We ran r2SCAN on Ta2P5 (Pnma) and found that its CIE 1976 lightness is 73, its color coordinate a* is 1, its CIELAB b* (+ yellow, − blue) is 0.00 and its C* is 1.

When MgPdIn (Pnma) is calculated with r2SCAN, the CIE 1976 lightness is 82, the color coordinate a* is 0.00, the CIELAB b* (+ yellow, − blue) is 2 and the C* is 2.